Q: What does HSE06+D3 give for C4H6N2O4 (P-1) (at 1 GPa)?
A: The calculated band gap is 4.72 eV.